Computed values

(11-20) In2PAs surface [P3m1], t_film = 4.2 Å by DFT (PBEsol) => electron affinity 3.6 eV
(110) zinc blende SiGe surface [F-43m], d_slab = 9.9 Å, hydrogen termination by DFT (r2SCAN) => electron affinity 3.3 eV